Formula, Symmetry, Method, Result
Be12Cr, I4/mmm, r2SCAN, mean Cr on-site force constant 157 N/m; mean Be on-site force constant 159 N/m
CuLaO2, P6_3/mmc, HSE06, clamped-ion dielectric permittivity ε(∞) 4.01; optical refractive index 2.00; birefringence 0.125; normal-incidence reflectance below the band gap 0.111; electronic polarizability α_e 8.65 Å³ per formula unit